{"formula": "AgCuMgY", "sg": "F-43m, #216", "xc": "LAK", "near-Fermi-level density of states (DOS, window half-width ≈ 0.2 eV) [states/eV per atom]": 0.723, "average electron speed at the Fermi level [10⁵ m/s]": 5.088}
{"formula": "Heusler AlNi2Ta", "xc": "BEEF-vdW", "near-Fermi-level density of states (DOS, window half-width ≈ 0.2 eV) [states/eV per atom]": 0.591, "average electron speed at the Fermi level [10⁵ m/s]": 3.577}
{"formula": "NiTa3", "sg": "P4/mmm, #123", "xc": "rev-vdW-DF2", "remark": "doubtful", "near-Fermi-level density of states (DOS, window half-width ≈ 0.2 eV) [states/eV per atom]": 0.964, "average electron speed at the Fermi level [10⁵ m/s]": 2.861}
{"formula": "B3In2P5", "sg": "Imm2, #44", "xc": "r2SCAN", "near-Fermi-level density of states (DOS, window half-width ≈ 0.2 eV) [states/eV per atom]": 0.069}